Computed values

Compound & Space group & Case & Theory & Result \\
\hline
Sc$_{2}$Ga$_{2}$GeO$_{8}$ & C2/m & neutral O monovacancy (next to 3 Ga and 1 Sc), 26-atom cell, from the pure elements & MACE-MPA-0 (machine-learned potential) & defect formation energy 5.09 eV \\
zirconium diiodide (ZrI$_{2}$) & - & atomically thin sheet & HSE06 hybrid DFT & IP 4.49 eV \\